First-principles data

Ba(PF6)F (P-1), holes | HSE06 + SOC | thermopower at 600 K for a doping level of 1e+18 cm⁻³ 742 μV K⁻¹ | thermopower at 600 K for a doping level of 1e+19 cm⁻³ 543 μV K⁻¹ | thermopower at 600 K for a doping level of 1e+20 cm⁻³ 344 μV K⁻¹ | thermopower at 600 K for a doping level of 1e+21 cm⁻³ 133 μV K⁻¹
NaPF6 (Fm-3m), positive charge carriers (holes) | r2SCAN + SOC (remark: The holes are so heavy that they may hop rather than move in bands, which the calculation assumes) | thermopower at 600 K for a doping level of 1e+18 cm⁻³ 902 μV K⁻¹ | thermopower at 600 K for a doping level of 1e+19 cm⁻³ 704 μV K⁻¹ | thermopower at 600 K for a doping level of 1e+20 cm⁻³ 505 μV K⁻¹ | thermopower at 600 K for a doping level of 1e+21 cm⁻³ 306 μV K⁻¹
Cu2HgSiSe3S (Cm), n-type conduction | r2SCAN + SOC (remark: The undoped crystal's own electrons and holes change the coefficient by 10 μV/K or more up to 10¹⁸ per cm³ at 600 K and up to 10¹⁹ at 900 K, and the second set's often at heavier doping and lower temperature too. Those values hang on the gap, and on giving electrons and holes the same relaxation time. r2SCAN usually makes a gap too narrow. HSE06 gives these bands a gap of 1.05 eV) | thermopower at 600 K for a doping level of 1e+18 cm⁻³ -251 μV K⁻¹ | thermopower at 600 K for a doping level of 1e+19 cm⁻³ -152 μV K⁻¹ | thermopower at 600 K for a doping level of 1e+20 cm⁻³ -100 μV K⁻¹
C2H3AgN4 (C2/c), electrons | HSE06 + SOC | thermopower at 600 K for a doping level of 1e+18 cm⁻³ -647 μV K⁻¹ | thermopower at 600 K for a doping level of 1e+19 cm⁻³ -449 μV K⁻¹ | thermopower at 600 K for a doping level of 1e+20 cm⁻³ -255 μV K⁻¹ | thermopower at 600 K for a doping level of 1e+21 cm⁻³ -85 μV K⁻¹
CsNa2Be6(BO3)5 (C2), n-type conduction | HSE06 + SOC | thermopower at 600 K for a doping level of 1e+18 cm⁻³ -510 μV K⁻¹ | thermopower at 600 K for a doping level of 1e+19 cm⁻³ -314 μV K⁻¹ | thermopower at 600 K for a doping level of 1e+20 cm⁻³ -136 μV K⁻¹
Sr(HSeO3)2 (P-1), n-type conduction | r2SCAN + SOC (remark: The electrons are so heavy that they may hop rather than move in bands, which the calculation assumes) | thermopower at 600 K for a doping level of 1e+18 cm⁻³ -801 μV K⁻¹ | thermopower at 600 K for a doping level of 1e+19 cm⁻³ -603 μV K⁻¹ | thermopower at 600 K for a doping level of 1e+20 cm⁻³ -404 μV K⁻¹ | thermopower at 600 K for a doping level of 1e+21 cm⁻³ -208 μV K⁻¹
AgTiVO5 (C2/c), holes | r2SCAN + SOC (remark: The undoped crystal's own electrons and holes change the coefficient by 10 μV/K or more up to 10¹⁸ per cm³ at 900 K, and the second set's often at heavier doping and lower temperature too. Those values hang on the gap, and on giving electrons and holes the same relaxation time. r2SCAN usually makes a gap too narrow. HSE06 gives these bands a gap of 2.74 eV; The holes are so heavy that they may hop rather than move in bands, which the calculation assumes) | thermopower at 600 K for a doping level of 1e+18 cm⁻³ 804 μV K⁻¹ | thermopower at 600 K for a doping level of 1e+19 cm⁻³ 606 μV K⁻¹ | thermopower at 600 K for a doping level of 1e+20 cm⁻³ 407 μV K⁻¹ | thermopower at 600 K for a doping level of 1e+21 cm⁻³ 204 μV K⁻¹
BaU2O7 (I4_1/amd), positive charge carriers (holes) | HSE06 + SOC (remark: The holes are so heavy that they may hop rather than move in bands, which the calculation assumes) | thermopower at 600 K for a doping level of 1e+18 cm⁻³ 840 μV K⁻¹ | thermopower at 600 K for a doping level of 1e+19 cm⁻³ 641 μV K⁻¹ | thermopower at 600 K for a doping level of 1e+20 cm⁻³ 443 μV K⁻¹ | thermopower at 600 K for a doping level of 1e+21 cm⁻³ 243 μV K⁻¹
Ba2CaMoO6 (Fm-3m), n-type conduction | HSE06 + SOC | thermopower at 600 K for a doping level of 1e+18 cm⁻³ -687 μV K⁻¹ | thermopower at 600 K for a doping level of 1e+19 cm⁻³ -489 μV K⁻¹ | thermopower at 600 K for a doping level of 1e+20 cm⁻³ -294 μV K⁻¹ | thermopower at 600 K for a doping level of 1e+21 cm⁻³ -122 μV K⁻¹
CaAs2O6 (P-31m), n-type conduction | HSE06 + SOC | thermopower at 600 K for a doping level of 1e+18 cm⁻³ -487 μV K⁻¹ | thermopower at 600 K for a doping level of 1e+19 cm⁻³ -292 μV K⁻¹ | thermopower at 600 K for a doping level of 1e+20 cm⁻³ -120 μV K⁻¹
MgSc2Se4 spinel, n-type conduction | r2SCAN + SOC | thermopower at 600 K for a doping level of 1e+18 cm⁻³ -532 μV K⁻¹ | thermopower at 600 K for a doping level of 1e+19 cm⁻³ -338 μV K⁻¹ | thermopower at 600 K for a doping level of 1e+20 cm⁻³ -178 μV K⁻¹ | thermopower at 600 K for a doping level of 1e+21 cm⁻³ -91 μV K⁻¹
Sr6P3N (R-3), n-type conduction | r2SCAN + SOC | thermopower at 600 K for a doping level of 1e+18 cm⁻³ -418 μV K⁻¹ | thermopower at 600 K for a doping level of 1e+19 cm⁻³ -227 μV K⁻¹ | thermopower at 600 K for a doping level of 1e+20 cm⁻³ -79 μV K⁻¹
Sr3Ti2O5F4 (I4/mmm), positive charge carriers (holes) | r2SCAN + SOC | thermopower at 600 K for a doping level of 1e+18 cm⁻³ 674 μV K⁻¹ | thermopower at 600 K for a doping level of 1e+19 cm⁻³ 476 μV K⁻¹ | thermopower at 600 K for a doping level of 1e+20 cm⁻³ 279 μV K⁻¹ | thermopower at 600 K for a doping level of 1e+21 cm⁻³ 97 μV K⁻¹
Mg4CdTe5 (P3m1), n-type conduction | r2SCAN + SOC | thermopower at 600 K for a doping level of 1e+18 cm⁻³ -364 μV K⁻¹ | thermopower at 600 K for a doping level of 1e+19 cm⁻³ -168 μV K⁻¹ | thermopower at 600 K for a doping level of 1e+20 cm⁻³ -49 μV K⁻¹
PbUO4 (Pbcm), positive charge carriers (holes) | r2SCAN + SOC | thermopower at 600 K for a doping level of 1e+18 cm⁻³ 586 μV K⁻¹ | thermopower at 600 K for a doping level of 1e+19 cm⁻³ 388 μV K⁻¹ | thermopower at 600 K for a doping level of 1e+20 cm⁻³ 199 μV K⁻¹ | thermopower at 600 K for a doping level of 1e+21 cm⁻³ 54 μV K⁻¹
RbPbPS4 (P2_12_12_1), n-type conduction | HSE06 + SOC | thermopower at 600 K for a doping level of 1e+18 cm⁻³ -628 μV K⁻¹ | thermopower at 600 K for a doping level of 1e+19 cm⁻³ -430 μV K⁻¹ | thermopower at 600 K for a doping level of 1e+20 cm⁻³ -235 μV K⁻¹ | thermopower at 600 K for a doping level of 1e+21 cm⁻³ -84 μV K⁻¹
Te3SeO8 (P-1), positive charge carriers (holes) | r2SCAN + SOC | thermopower at 600 K for a doping level of 1e+18 cm⁻³ 733 μV K⁻¹ | thermopower at 600 K for a doping level of 1e+19 cm⁻³ 534 μV K⁻¹ | thermopower at 600 K for a doping level of 1e+20 cm⁻³ 336 μV K⁻¹ | thermopower at 600 K for a doping level of 1e+21 cm⁻³ 141 μV K⁻¹
Ag2SiSe3 (P2_1/c), positive charge carriers (holes) | r2SCAN + SOC (remark: The undoped crystal's own electrons and holes change the coefficient by 10 μV/K or more up to 10¹⁸ per cm³ at 900 K, and the second set's often at heavier doping and lower temperature too. Those values hang on the gap, and on giving electrons and holes the same relaxation time. r2SCAN usually makes a gap too narrow. HSE06 gives these bands a gap of 1.68 eV) | thermopower at 600 K for a doping level of 1e+18 cm⁻³ 691 μV K⁻¹ | thermopower at 600 K for a doping level of 1e+19 cm⁻³ 492 μV K⁻¹ | thermopower at 600 K for a doping level of 1e+20 cm⁻³ 297 μV K⁻¹ | thermopower at 600 K for a doping level of 1e+21 cm⁻³ 115 μV K⁻¹
SrAg2O4 (I41/a), electrons | r2SCAN + SOC (remark: The undoped crystal's own electrons and holes change the coefficient by 10 μV/K or more up to 10¹⁸ per cm³ at 900 K, and the second set's often at heavier doping and lower temperature too. Those values hang on the gap, and on giving electrons and holes the same relaxation time. r2SCAN usually makes a gap too narrow. HSE06 gives these bands a gap of 2.47 eV) | thermopower at 600 K for a doping level of 1e+18 cm⁻³ -725 μV K⁻¹ | thermopower at 600 K for a doping level of 1e+19 cm⁻³ -527 μV K⁻¹ | thermopower at 600 K for a doping level of 1e+20 cm⁻³ -329 μV K⁻¹ | thermopower at 600 K for a doping level of 1e+21 cm⁻³ -138 μV K⁻¹
Li5ReN4 (Pmmn), n-type conduction | HSE06 + SOC | thermopower at 600 K for a doping level of 1e+18 cm⁻³ -684 μV K⁻¹ | thermopower at 600 K for a doping level of 1e+19 cm⁻³ -486 μV K⁻¹ | thermopower at 600 K for a doping level of 1e+20 cm⁻³ -292 μV K⁻¹ | thermopower at 600 K for a doping level of 1e+21 cm⁻³ -126 μV K⁻¹
SrCa(CO3)2 (Pmc21), holes | r2SCAN + SOC | thermopower at 600 K for a doping level of 1e+18 cm⁻³ 800 μV K⁻¹ | thermopower at 600 K for a doping level of 1e+19 cm⁻³ 602 μV K⁻¹ | thermopower at 600 K for a doping level of 1e+20 cm⁻³ 403 μV K⁻¹ | thermopower at 600 K for a doping level of 1e+21 cm⁻³ 205 μV K⁻¹
BiAuSeS (R3m), n-type conduction | r2SCAN + SOC (remark: The undoped crystal's own electrons and holes change the coefficient by 10 μV/K or more up to 10¹⁹ per cm³ at 600 K and up to 10¹⁹ at 900 K, and the second set's often at heavier doping and lower temperature too. Those values hang on the gap, and on giving electrons and holes the same relaxation time. r2SCAN usually makes a gap too narrow. HSE06 gives these bands a gap of 0.71 eV) | thermopower at 600 K for a doping level of 1e+18 cm⁻³ -167 μV K⁻¹ | thermopower at 600 K for a doping level of 1e+19 cm⁻³ -238 μV K⁻¹ | thermopower at 600 K for a doping level of 1e+20 cm⁻³ -103 μV K⁻¹
Li2TaNbO6 (P4mm), positive charge carriers (holes) | HSE06 + SOC | thermopower at 600 K for a doping level of 1e+18 cm⁻³ 780 μV K⁻¹ | thermopower at 600 K for a doping level of 1e+19 cm⁻³ 582 μV K⁻¹ | thermopower at 600 K for a doping level of 1e+20 cm⁻³ 383 μV K⁻¹ | thermopower at 600 K for a doping level of 1e+21 cm⁻³ 186 μV K⁻¹
Ag2AlF5 (Immm), positive charge carriers (holes) | r2SCAN + SOC (remark: The holes are so heavy that they may hop rather than move in bands, which the calculation assumes) | thermopower at 600 K for a doping level of 1e+18 cm⁻³ 838 μV K⁻¹ | thermopower at 600 K for a doping level of 1e+19 cm⁻³ 640 μV K⁻¹ | thermopower at 600 K for a doping level of 1e+20 cm⁻³ 442 μV K⁻¹ | thermopower at 600 K for a doping level of 1e+21 cm⁻³ 248 μV K⁻¹